Calculated properties

[r2SCAN+rVV10] CaLaAsTe (R3m, no. 160): bulk modulus = 53 GPa
[r2SCAN] Ba3Ir2O9 (P63/mmc, no. 194): bulk modulus = 64 GPa
[r2SCAN] Li2Sr2ScGaN4 (P21, no. 4): bulk modulus = 90 GPa
[r2SCAN] Co3PtCu2 (P-3m1, no. 164): bulk modulus = 197 GPa
[r2SCAN] RhPt2Cu (Cmmm, no. 65): bulk modulus = 249 GPa
[r2SCAN] InNb3O6 (P-62m): bulk modulus = 79 GPa
[r2SCAN] Zn3Ge5Re4O6N10 (R3m): bulk modulus = 241 GPa
[r2SCAN] TaNiPd4Au4 (Amm2, no. 38): bulk modulus = 177 GPa
[r2SCAN] YCuMg3S5 (P3m1, no. 156): bulk modulus = 74 GPa
[PBEsol] LiY4AlSi2 (I4/mcm, no. 140): bulk modulus = 64 GPa
[r2SCAN] Cd2GeSiP4 (I-4, no. 82): bulk modulus = 78 GPa
[r2SCAN+U+rVV10] Ni2VRe2AsO14 (P-31c, no. 163): bulk modulus = 68 GPa
[r2SCAN+rVV10] Tl2Ta3HS6 (P63/mcm): bulk modulus = 64 GPa
[r2SCAN] Pt6Al3Ge2Si (P21, no. 4): bulk modulus = 170 GPa
[r2SCAN] CsCo24Ge26 (P-62m, no. 189): bulk modulus = 91 GPa
[r2SCAN+rVV10] HgSc2SnS6 (I41/amd, no. 141): bulk modulus = 59 GPa